Simulation summary

PdCd3 (Pm-3m, #221), uniaxial strain ε = +3% along [001] by vdW-DF2 (remark: without LO-TO splitting) => highest zone-center phonon frequency 134 cm-1
Hf4ZrC4P (R3m, #160) by MACE-MPA-0 (machine-learned potential) (remark: without LO-TO splitting) => highest zone-center phonon frequency 652 cm-1
ordered Mg0.25Zn0.75O (P3m1, #156), under biaxial strain of -2.4% in the (0001) plane by PBE (remark: without LO-TO splitting) => highest zone-center phonon frequency 596 cm-1
ZnSiN2 (R3m), +0.8% biaxial strain in the (0001) plane by PET-OMAD-S (machine-learned potential) (remark: without LO-TO splitting) => highest zone-center phonon frequency 1005 cm-1
Ge2GaSb3Te4Se4 (Cm, #8) by PET-OMAD-S (machine-learned potential) (remark: without LO-TO splitting) => highest zone-center phonon frequency 198 cm-1
Sr2TiNbO6 (P4/mmm, #123) by PET-OMat-S (machine-learned potential) (remark: without LO-TO splitting) => highest zone-center phonon frequency 626 cm-1
ReSTe (P63mc, #186) by vdW-DF2 (remark: doubtful: it relaxed to a cell whose proportions differ from the given one's by over 8%; without LO-TO splitting) => highest zone-center phonon frequency 317 cm-1
Ti4C3N (Pm-3m), -1.5% uniaxial strain along [001] by PBEsol (remark: without LO-TO splitting) => highest zone-center phonon frequency 640 cm-1